First-principles data

LuRu2P2 in I4/mmm by phonons alone in r2SCAN, at 300 K => electronic mean free path ℓ at T = 300 K calculated with r²SCAN 9.5 nm
CdNTi3 in Pm-3m, no. 221 by phonons alone in r2SCAN, at 300 K => electronic mean free path ℓ at T = 300 K calculated with r²SCAN 3.0 nm
BBeTa in P-6m2, no. 187 by phonons alone in r2SCAN, at 300 K => electronic mean free path ℓ at T = 300 K calculated with r²SCAN 60.7 nm
HfSiSe in P4/nmm by phonons alone in r2SCAN, at 300 K => electronic mean free path ℓ at T = 300 K calculated with r²SCAN 21.8 nm
Cu3K2S3 in P-62m, no. 189 by phonons alone in r2SCAN, at 300 K => electronic mean free path ℓ at T = 300 K calculated with r²SCAN 13.1 nm
B4Li5V in R-3m, no. 166 by phonons alone in r2SCAN, at 300 K => electronic mean free path ℓ at T = 300 K calculated with r²SCAN 12.8 nm
AuGeTh in P3m1, no. 156 by phonons alone in r2SCAN, at 300 K => electronic mean free path ℓ at T = 300 K calculated with r²SCAN 3.2 nm
BaIrP2Rh in I-4m2, no. 119 by phonons alone in r2SCAN, at 300 K => electronic mean free path ℓ at T = 300 K calculated with r²SCAN 4.7 nm
BaAgSn3 in I4mm by phonons alone in r2SCAN, at 300 K => electronic mean free path ℓ at T = 300 K calculated with r²SCAN 11.8 nm
As4Ir4Na3 in I-43m, no. 217 by phonons alone in r2SCAN, at 300 K => electronic mean free path ℓ at T = 300 K calculated with r²SCAN 5.1 nm
NbW in P4/nmm, no. 129 by phonons alone in r2SCAN, at 300 K => electronic mean free path ℓ at T = 300 K calculated with r²SCAN 14.2 nm
Pd2PtTl3 in Cmmm, no. 65 by phonons alone in r2SCAN, at 300 K => electronic mean free path ℓ at T = 300 K calculated with r²SCAN 9.1 nm